First-principles data

At the DFT (r2SCAN) level, hexagonal K<sub>3</sub>LaSi<sub>2</sub>O<sub>7</sub> (space group P6<sub>3</sub>/mmc, hexagonal) shows a volume of 17.1 Å³/atom.
According to DFT (r2SCAN), Li3Ag2Ge3 (space group Pn-3m) has an elastic constant (C11) of 86.6 GPa, an elastic constant (C12) of 54.1 GPa and an elastic constant (C44) of 36.2 GPa.
According to r²SCAN+U shifted to the HSE06 gap, triclinic Cr<sub>7</sub>(PO<sub>4</sub>)<sub>6</sub> (space group P-1, triclinic) has a refractive index at long wavelengths of 1.83, an electronic permittivity of 3.35, a refractive index at 589 nm of 1.88, a birefringence at long wavelengths of 0.043, a birefringence at 589 nm of 0.047 and an onset of direct absorption at 1 per μm of 2.67 eV.
At the DFT (r2SCAN) level, La6YIn5 (space group Cmmm) shows a volume of 31.7 Å³/atom.
According to r²SCAN shifted to the HSE06 gap, monoclinic terbium actinium indium oxide (TbAc<sub>2</sub>InO<sub>6</sub>) (space group P2<sub>1</sub>/c, monoclinic) (remark: 4f levels left out) has an onset of direct absorption at 1 per μm of 5.49 eV, a computed onset above band gap of 0.42 eV, an onset of direct absorption at 10 per μm of 6.17 eV, a direct absorption at 589 nm of 0.00 per μm and an efficiency of an ideal solar cell 0.5 μm thick by direct absorption of 0.0 %.
At the DFT (r2SCAN) level, hexagonal nickel tantalum sulfide (NiTa<sub>3</sub>S<sub>6</sub>) (space group P6<sub>3</sub>22, hexagonal) shows a resistivity times mean free path along worst axis of 379 ×10⁻¹⁶ Ω m².
According to DFT (r2SCAN), ScIrZn4 (space group F-43m) has a field gradient Vzz (Sc) of 0.00 ×10²¹ V/m², a field gradient Vzz (Ir) of 0.00 ×10²¹ V/m², a field gradient Vzz (Zn) of -1.91 ×10²¹ V/m², a field gradient's asymmetry (Zn) of 0.00, a quadrupole coupling size (Zn) of 5.63 MHz and a highest NQR line (Zn) of 1.69 MHz.
At the DFT (r2SCAN) level, tetragonal Ti<sub>2</sub>NbIr intermetallic (space group P4<sub>2</sub>/mmc, tetragonal) shows a states at the Fermi level per eV per atom of its element (Ti 3d) of 0.79, a states at the Fermi level per eV per atom of its element (Nb 4d) of 0.57 and a states at the Fermi level per eV per atom of its element (Ir 5d) of 0.30.
At the DFT (r2SCAN) level, orthorhombic Ba<sub>2</sub>Mg<sub>2</sub>B<sub>2</sub>TeO<sub>10</sub> (space group Cmce, orthorhombic) shows a mean electron mass of 0.69 m_e.
At the DFT (r2SCAN) level, trigonal ZnGa<sub>4</sub>Al<sub>7</sub> intermetallic (space group P-3m1, trigonal) (remark: metallic, and in good metals electrons carry most of the heat) shows a bulk over shear modulus of 4.18, a longitudinal sound speed of 4.80 km/s, a transverse sound speed of 2.05 km/s, a mean sound speed of 2.31 km/s, a Debye temperature of 272 K and a minimum lattice thermal conductivity of 0.77 W/(m K).
At the DFT (r2SCAN) level, monoclinic titanium tantalum niobium carbide (TiTa<sub>2</sub>NbC<sub>4</sub>) (space group P2/m, monoclinic) shows a nearest neighbours (Ta–C) of 2.21 Å, a nearest neighbours (Ti–C) of 2.21 Å and a nearest neighbours (Nb–C) of 2.23 Å.
According to DFT (r2SCAN), Ca6CuAg3 (space group P21/m) has a nearest neighbours (Cu–Ag) of 2.78 Å, a nearest neighbours (Ag–Ag) of 2.84 Å, a nearest neighbours (Ca–Cu) of 2.99 Å and a nearest neighbours (Ca–Ag) of 3.00 Å.